Computed values

zircon-type ZrSiO4, vacancy–vacancy defect pair (V_Zr–V_O), charge -2, atom: O with 1 Si at 1.59 Å and 1 Zr at 2.07 Å, 2.2 Å from the defect | DFT (r2SCAN) | ground-state q_Bader(O): -1.45 e | shift in the QTAIM atomic charge of O from its value in the defect-free crystal: 0.03 e
non-crystalline SiO2 carrying 4.1 OH per nm² of surface, O atom (in a molecule with no bond to the surface; bonded to C; accepting an H bond from O) of intact adsorbed CF3COOH, coverage 0.69 per nm² | r2SCAN on r2SCAN+rVV10 geometries (remark: one small patch, and a learned potential made the glass; the surface is metastable, as it has a lower form) | ground-state partial charge on O from Bader analysis: -1.20 e | q_Bader(O) with the core hole (hole charge included): -0.68 e | core-hole-induced increase in the adsorbate's Bader electron count (overestimates CT): 0.09
bare monoclinic HfO2(-111), surface O atom (bonded to 3 Hf, and to Zr of the adsorbate; 0.4 Å below the adsorbate-free surface's top heavy atom) beside intact adsorbed ZrCl4, coverage 0.76 per nm² | r2SCAN on r2SCAN+rVV10 geometries (remark: partly dissociated, with a bond stretched by over 18%) | ground-state partial charge on O from Bader analysis: -1.33 e | q_Bader(O) with the core hole (hole charge included): -0.83 e
non-crystalline Al2O3 carrying 7.2 OH per nm² of surface, surface O atom (bonded to H and Al, and to Si of the adsorbate; 0.1 Å below the adsorbate-free surface's top heavy atom) beside intact adsorbed SiH3Cl, coverage 0.90 per nm² | r2SCAN on r2SCAN+rVV10 geometries (remark: one small patch, and a learned potential made the glass; the surface is metastable, as it has a lower form; a bond of the surface opens) | ground-state partial charge on O from Bader analysis: -1.48 e | q_Bader(O) with the core hole (hole charge included): -0.88 e
hydroxylated m-ZrO2(-111) slab with 4.5 bridge-bonded OH per nm² of surface, surface O atom (bonded to 3 Zr; 1.8 Å below the surface's top heavy atom; one of 3 alike) | r2SCAN on r2SCAN+rVV10 geometries | ground-state partial charge on O from Bader analysis: -1.31 e | q_Bader(O) with the core hole (hole charge included): -0.81 e
InGaZnO4 [P2/m], Si on Ga's site next to a vacancy of Ga, Ga and Zn ordered in rows, charge -2, atom: O with 1 Ga at 1.80 Å and 2 Zn at 1.89 to 2.00 Å, 2.2 Å from the defect | DFT (r2SCAN) | ground-state q_Bader(O): -1.26 e | shift in the QTAIM atomic charge of O from its value in the defect-free crystal: 0.04 e
Si(100)-p(2×2) (clean, buckled dimers), O atom (in C5O5W; bonded to C; O-C 1.14 Å) of reacted W(CO)6 (split into C5O5W (on Si) and CO (on Si)), coverage 0.85 per nm² | r2SCAN on r2SCAN+rVV10 geometries (remark: other products may be lower) | ground-state partial charge on O from Bader analysis: -1.13 e
Ir(111) with one fcc-bound O atom per four top-layer Ir atoms (2×2 periodicity), surface O atom (bonded to Ir, and to S of the adsorbate; 0.8 Å above the adsorbate-free surface's top heavy atom) beside intact adsorbed SO2, coverage 0.98 per nm² | r2SCAN on r2SCAN+rVV10 geometries (remark: a bond of the surface opens) | ground-state partial charge on O from Bader analysis: -1.17 e | q_Bader(O) with the core hole (hole charge included): -0.74 e
rutile SnO2, H–Zn defect pair (H_i–Zn_Sn), charge -1, atom: O with 2 Sn at 2.00 to 2.01 Å and 1 Zn at 2.14 Å, 2.1 Å from the defect | DFT (r2SCAN) | ground-state q_Bader(O): -1.28 e | shift in the QTAIM atomic charge of O from its value in the defect-free crystal: 0.01 e
bare Mo(110), O atom (in C8H10O2Ru; bonded to C, and to 2 Mo of the surface) of reacted tricarbonyl(2,3-dimethylbutadiene)ruthenium (split into C8H10O2Ru (on Mo) and CO (on Mo)), coverage 0.89 per nm² | r2SCAN on r2SCAN+rVV10 geometries (remark: other products may be lower) | ground-state partial charge on O from Bader analysis: -1.15 e | q_Bader(O) with the core hole (hole charge included): -0.77 e | core-hole-induced increase in the adsorbate's Bader electron count (overestimates CT): 0.81
anatase TiO2, H–F defect pair (H_i–F_O), charge +2 | DFT (r2SCAN) | net atomic charge from Bader analysis for one O atom 3.0 Å from the center of the defect: -1.16 e | average net Bader charge of 2 oxygen atoms at a distance of 3.6 Å from the defect centre: -1.17 e | net atomic charge from Bader analysis for one Ti atom 3.7 Å from the center of the defect: 2.33 e | net atomic charge from Bader analysis for one Ti atom 4.0 Å from the center of the defect: 2.33 e | average net Bader charge of 3 oxygen atoms at a distance of 4.1 Å from the defect centre: -1.15 e | average net Bader charge of 2 oxygen atoms at a distance of 4.4 Å from the defect centre: -1.15 e
cubic Y2O3 [Ia-3], interstitial O next to interstitial O, charge 0 | DFT (r2SCAN) | net atomic charge from Bader analysis for one O atom 1.5 Å from the center of the defect: -0.78 e | net atomic charge from Bader analysis for one Y atom 1.6 Å from the center of the defect: 2.21 e | average net Bader charge of 2 oxygen atoms at a distance of 1.6 Å from the defect centre: -0.73 e | net atomic charge from Bader analysis for one O atom 2.2 Å from the center of the defect: -1.44 e | net atomic charge from Bader analysis for one O atom 2.3 Å from the center of the defect: -0.84 e | net atomic charge from Bader analysis for one Y atom 2.4 Å from the center of the defect: 2.21 e
bare h-La2O3(0001), surface O atom (bonded to 3 La; level with the surface's top heavy atom; one of 9 alike) | r2SCAN on r2SCAN+rVV10 geometries (remark: a little less sure, as it converged slowly) | q_Bader(O) with the core hole (hole charge included): -0.83 e
bare RuAl(110), O atom (in O3Ru; bonded to Ru) of reacted RuO4 (split into O2Ru (on Al and Ru) and 2 × O (on Al and Ru)), coverage 1.00 per nm² | r2SCAN on r2SCAN+rVV10 geometries (remark: other products may be lower) | ground-state partial charge on O from Bader analysis: -0.60 e | q_Bader(O) with the core hole (hole charge included): -0.50 e | core-hole-induced increase in the adsorbate's Bader electron count (overestimates CT): 1.00
ordered Hf0.5Zr0.5O2 [Pc], O-site vacancy (V_O), polar orthorhombic phase, Hf and Zr in alternate (001) planes, charge +2, on the O site with 2 Hf at 2.04 to 2.14 Å and 1 Zr at 2.17 Å | DFT (r2SCAN) | average net Bader charge of 2 oxygen atoms at a distance of 2.6 Å from the defect centre: -1.35 e | average net Bader charge of 2 oxygen atoms at a distance of 2.8 Å from the defect centre: -1.33 e | average net Bader charge of 2 oxygen atoms at a distance of 3.0 Å from the defect centre: -1.31 e | net atomic charge from Bader analysis for one O atom 3.1 Å from the center of the defect: -1.34 e | net atomic charge from Bader analysis for one Zr atom 3.2 Å from the center of the defect: 2.67 e | net atomic charge from Bader analysis for one Zr atom 3.4 Å from the center of the defect: 2.68 e
sinoite (Si2N2O), O–O defect pair (O_N–O_N), charge -2, atom: O with 2 Si at 1.63 to 1.74 Å, part of the defect | DFT (r2SCAN) (remark: the vacancy's electrons may be shared out unevenly) | ground-state q_Bader(O): -1.60 e | shift in the QTAIM atomic charge of O from its value in the defect-free crystal: 0.04 e